CaRhBN (space group P4/nmm); r²SCAN; CIE 1976 lightness: 76; colour parameter a*: 1; yellowness (b*): 1; C* (CIELAB color): 2
Ni$_6$Cu$_5$Sb (space group #10); r²SCAN; CIE 1976 lightness: 81; colour parameter a*: 1; yellowness (b*): 5; C* (CIELAB color): 5
La2TaIr4Ge3 (space group P-4m2); r²SCAN; CIE 1976 lightness: 71; colour parameter a*: 2; yellowness (b*): -4; C* (CIELAB color): 4
YCo$_2$Ga (space group #166); r²SCAN; CIE 1976 lightness: 79; colour parameter a*: 1; yellowness (b*): 8; C* (CIELAB color): 8
Sr$_3$Zn$_8$In$_3$ (space group #71); r²SCAN; CIE 1976 lightness: 88; colour parameter a*: -1; yellowness (b*): 2; C* (CIELAB color): 2
VFe$_6$Rh (space group #123); r²SCAN; CIE 1976 lightness: 80; colour parameter a*: 1; yellowness (b*): 2; C* (CIELAB color): 2
CaRuIrGa$_2$ (space group #129); r²SCAN; CIE 1976 lightness: 83; colour parameter a*: 0.00; yellowness (b*): 5; C* (CIELAB color): 5
Sr4MgZn2 (space group R-3m); r²SCAN; CIE 1976 lightness: 76; colour parameter a*: 2; yellowness (b*): -2; C* (CIELAB color): 2
PtBe$_{12}$ (space group #139); r²SCAN; CIE 1976 lightness: 72; colour parameter a*: 3; yellowness (b*): 1; C* (CIELAB color): 3
MgAu$_{12}$In$_3$ (space group #123); r²SCAN; CIE 1976 lightness: 86; colour parameter a*: 3; yellowness (b*): 7; C* (CIELAB color): 8
Pd4Ag3Au4 (space group Immm); r²SCAN; CIE 1976 lightness: 80; colour parameter a*: 1; yellowness (b*): 2; C* (CIELAB color): 2
KCr2O4 (space group P2/m); r2SCAN+U; CIE 1976 lightness: 35; colour parameter a*: 0.00; yellowness (b*): -9; C* (CIELAB color): 9
WTcIr2 (space group Cmcm); r²SCAN; CIE 1976 lightness: 80; colour parameter a*: 0.00; yellowness (b*): -3; C* (CIELAB color): 3
AgCu3V4O12 (space group Im-3); r²SCAN; CIE 1976 lightness: 62; colour parameter a*: 2; yellowness (b*): 4; C* (CIELAB color): 4
Mg$_2$HfTi (space group #160); r²SCAN; CIE 1976 lightness: 89; colour parameter a*: -5; yellowness (b*): 5; C* (CIELAB color): 7
Sc$_{11}$Ni$_4$Al$_9$ (space group #65); r²SCAN; CIE 1976 lightness: 78; colour parameter a*: 1; yellowness (b*): 1; C* (CIELAB color): 2
HfPt$_2$Au (space group #59); r²SCAN; CIE 1976 lightness: 76; colour parameter a*: 1; yellowness (b*): 1; C* (CIELAB color): 2
Nb$_2$Pd$_9$Zn (space group #123); r²SCAN; CIE 1976 lightness: 84; colour parameter a*: 1; yellowness (b*): 3; C* (CIELAB color): 3
Lu$_6$Zn$_{23}$ (space group #225); r²SCAN; CIE 1976 lightness: 83; colour parameter a*: -1; yellowness (b*): 1; C* (CIELAB color): 2
BaYAu (space group #129); r²SCAN; CIE 1976 lightness: 73; colour parameter a*: 1; yellowness (b*): -4; C* (CIELAB color): 4
LaAu$_2$Al$_4$Si (space group #129); r²SCAN; CIE 1976 lightness: 76; colour parameter a*: 0.00; yellowness (b*): 0.00; C* (CIELAB color): 1
Ba$_3$MgZn$_2$ (space group #123); r²SCAN; CIE 1976 lightness: 81; colour parameter a*: -5; yellowness (b*): 0.00; C* (CIELAB color): 5
CaRhIn (space group #62); r²SCAN; CIE 1976 lightness: 81; colour parameter a*: 0.00; yellowness (b*): 4; C* (CIELAB color): 4
VNiRuIr (space group #47); r²SCAN; CIE 1976 lightness: 88; colour parameter a*: -1; yellowness (b*): 2; C* (CIELAB color): 3
Ba$_2$Pt$_3$AuBi$_4$ (space group #115); r2SCAN+rVV10; CIE 1976 lightness: 75; colour parameter a*: 1; yellowness (b*): 5; C* (CIELAB color): 5
In$_2$GaF$_6$ (space group #12); r²SCAN; CIE 1976 lightness: 67; colour parameter a*: -7; yellowness (b*): 16; C* (CIELAB color): 17
Ru$_7$B$_3$ (space group #186); r²SCAN; CIE 1976 lightness: 85; colour parameter a*: 2; yellowness (b*): 8; C* (CIELAB color): 8
SrAg$_2$Al (space group #194); r²SCAN; CIE 1976 lightness: 81; colour parameter a*: -1; yellowness (b*): -1; C* (CIELAB color): 2
BiIn$_3$Te$_2$ (space group #139); r2SCAN+rVV10; CIE 1976 lightness: 80; colour parameter a*: 4; yellowness (b*): -3; C* (CIELAB color): 5
V$_2$CrMn (space group #123); r²SCAN; CIE 1976 lightness: 77; colour parameter a*: 1; yellowness (b*): -4; C* (CIELAB color): 4
Fr$_2$EuAgBr$_6$ (space group #225); r2SCAN+rVV10; CIE 1976 lightness: 33; colour parameter a*: 0.00; yellowness (b*): -5; C* (CIELAB color): 5
Ag4Si (space group P-421c); r²SCAN; CIE 1976 lightness: 84; colour parameter a*: -2; yellowness (b*): 0.00; C* (CIELAB color): 2